tetragonal RbCaSb (P4/nmm, #129); rev-vdW-DF2; net magnetic moment μ: 0.00 μB per atom